Simulation summary

* GaAs, (Mg_Ga + V_As) complex, ground-state configuration in each charge state: HSE06 hybrid DFT (remark: a charge isn't stable at this strain) variation in defect formation energy with Fermi level at the top of the valence band, charge state -1, isotropic volume change of +1.5% 101 meV, change in defect formation energy at +2% biaxial strain in the (001) plane, most favorable orientation, charge state -1, Fermi level at the VBM -82 meV, formation energy at +1% strain under [110] uniaxial stress relative to the unstrained crystal, charge state -1, energetically most favourable orientation, Fermi level at the valence band maximum -43 meV